## Mg2SiO4 (space group Fd-3m, No. 227), [110] axis strained by -2.4%, remaining dimensions unchanged
LDA results
me*: 0.41 m0

## ordered MoS0.25Se1.75 (space group P3m1, No. 156), +1% biaxial strain parallel to (0001)
GFN1-xTB (tight binding) results
me*: 0.77 m0

## Pb2ZrHfO6 (space group R3m, No. 160), +1.6% strain applied along the [0001] axis
GLLB-SC results
me*: 0.41 m0

## MgSO4 (space group Cmcm), -2.25% uniaxial strain along [010], other dimensions held
PBEsol results
me*: 0.50 m0